## surface reaction CHCHCCCH2CHC* + O* ⟶ CCHCH2CCCHC* + OH* on the Ir(111) slab
optB88-vdW//rev-vdW-DF2 results
remark: the same calculation in rev-vdW-DF2 missed its lab check; a much lower path may exist
reaction barrier referenced to the separately adsorbed reactants: 1.77 eV

## conversion of adsorbed AlH(CH3)2 and adsorbed TiBr4 into adsorbed AlH(CH3)2Br and adsorbed TiBr3 on Al-terminated Al3Ti(110)
optB88-vdW//rev-vdW-DF2 results
remark: the same calculation in rev-vdW-DF2 missed its lab check; the program warned about an electronic state
reaction barrier referenced to the separately adsorbed reactants: 0.26 eV

## surface reaction CH2* + O* ⟶ CH* + OH* on the Mo(110) slab
optB88-vdW//rev-vdW-DF2 results
remark: the same calculation in rev-vdW-DF2 missed its lab check
reaction barrier referenced to the separately adsorbed reactants: 1.17 eV

## reaction Rh(cod)(Cp)* + O* → Rh(cyclo[CH2CH2CHCHCH2CHCHCH])(Cp)* + OH* on Rh(111) precovered with 7.6 O per nm², 1.57 nm² cell, cod: 1,5-cyclooctadiene
rev-vdW-DF2 results
remark: this method missed its lab check on clean surfaces' barriers; the layer rearranges into a higher form than its reference, and a lower one may exist; the search may have missed a lower arrangement of the layer
reaction barrier referenced to the separately adsorbed reactants: 0.79 eV

## WOF4 + SiI3 → WOF3 + SiFI3 reaction with all species adsorbed on the Si-terminated (112) surface of the tetragonal phase of WSi2
optB88-vdW//rev-vdW-DF2 results
remark: the same calculation in rev-vdW-DF2 missed its lab check; further bonds break past the saddle
reaction barrier referenced to the separately adsorbed reactants: 0.43 eV

## the reaction AlI2* + CoCl2* → AlClI2* + CoCl* on Al/Co-terminated CoAl(110)
rev-vdW-DF2 results
remark: this method missed its lab check; a bond is so stretched that an adsorbate may be little more than its pieces; close to its periodic image, so may depend on the cell's size; only an estimate, as no saddle converged; further bonds break past the saddle; the top lies below the separated reactants or products
reaction barrier referenced to the separately adsorbed reactants: -0.10 eV

## reaction TiCpCl2* + AlH(CH3)2Cl* → Ti(CH3)CpCl2* + AlH(CH3)Cl* on Al-terminated γ-TiAl(110)
RPBE//rev-vdW-DF2 results
remark: may include the slab's own magnetism; a bond is so stretched that an adsorbate may be little more than its pieces; the barrier may be far too high, as the path may not begin at the reactant's lowest pose; only an estimate, as no saddle converged; further bonds break past the saddle
reaction barrier referenced to the separately adsorbed reactants: 1.69 eV

## surface reaction Zn(C2H5)2F(ads) + RuOF3(ads) → RuO(C2H5)F3(ads) + Zn(C2H5)F(ads) on Ru(0001)
optB88-vdW//rev-vdW-DF2 results
remark: the same calculation in rev-vdW-DF2 missed its lab check; further bonds break past the saddle
reaction barrier referenced to the separately adsorbed reactants: 0.66 eV

## surface reaction CH2CH* + O* ⟶ CH2C* + OH* on the Cu(111) slab
r2SCAN+rVV10//rev-vdW-DF2 results
remark: the same calculation in rev-vdW-DF2 missed its lab check
reaction barrier referenced to the separately adsorbed reactants: 1.02 eV

## step in which adsorbed Ti(CH3)2 and adsorbed H react to give adsorbed Ti(CH3) and adsorbed CH4 on N/Ti-terminated TiN(100)
RPBE//rev-vdW-DF2 results
remark: a lower minimum lies just before the saddle; only an estimate, as no saddle converged
reaction barrier referenced to the separately adsorbed reactants: 0.17 eV

## the reaction RhCl3* + AlCl2* → AlCl3* + RhCl2* on Al/Rh-terminated RhAl(110)
RPBE//rev-vdW-DF2 results
remark: the path may rise further; only an estimate, as no saddle converged
reaction barrier referenced to the separately adsorbed reactants: 0.39 eV

## the reaction Mo(OH)Cl4* + H* → MoCl4* + H2O* on Si-terminated Mo3Si(110)
rev-vdW-DF2 results
remark: this method missed its lab check; only an estimate, as no saddle converged; further bonds break past the saddle
reaction barrier referenced to the separately adsorbed reactants: 1.19 eV

## reaction Ni(CH2CHCH2)(Cp)* + O* → Ni(CH2CHCH)(Cp)* + OH* on Ni(111)
r2SCAN+rVV10//rev-vdW-DF2 results
remark: the same calculation in rev-vdW-DF2 missed its lab check
reaction barrier referenced to the separately adsorbed reactants: 0.87 eV

## conversion of adsorbed NbI5 and adsorbed SiH3 into adsorbed NbI4 and adsorbed SiH3I on Si-terminated NbSi2(10-12)
RPBE//rev-vdW-DF2 results
remark: only an estimate, as no saddle converged
reaction barrier referenced to the separately adsorbed reactants: 1.16 eV

## reaction Ni(Me-amd)2* + H* → Ni(Me-amd)* + HMe-amd* on Si-terminated NiSi2(111), HMe-amd: N,N'-dimethylacetamidine, Me-amd: N,N'-dimethylacetamidinate
optB88-vdW//rev-vdW-DF2 results
remark: the same calculation in rev-vdW-DF2 missed its lab check; the saddle is only one stage's, and another may be higher; DFT didn't follow the whole path
reaction barrier referenced to the separately adsorbed reactants: 1.34 eV

## the reaction Mo(OH)* + H* → Mo* + H2O* on Si-terminated Mo5Si3(110)
r2SCAN+rVV10//rev-vdW-DF2 results
remark: the same calculation in rev-vdW-DF2 missed its lab check; probably too high; only an estimate, as no saddle converged
reaction barrier referenced to the separately adsorbed reactants: 2.02 eV

## the reaction NH3* + I* → NH2* + HI* on Si-terminated ZrSi2(021) (axes c < a < b)
r2SCAN+rVV10//rev-vdW-DF2 results
remark: the same calculation in rev-vdW-DF2 missed its lab check
reaction barrier referenced to the separately adsorbed reactants: 1.49 eV

## *NH3 + *F → *NH2 + *HF step over N-terminated ε-phase TaN(10-11)
rev-vdW-DF2 results
remark: this method missed its lab check; the saddle has no imaginary mode on a rigid slab; a reactant or product has no intact minimum
reaction barrier referenced to the separately adsorbed reactants: 2.02 eV